Calculated properties

- BaLaNiSbO₆ (Cm): evGW0@r²SCAN (remark: doubtful: the step to a band edge, which was taken from another method's bands, may not hold here) calculated Eg 4.22 eV
- TiTa₁₅ (Pm3̄m): DFT (PBEsol) calculated Eg 0.00 eV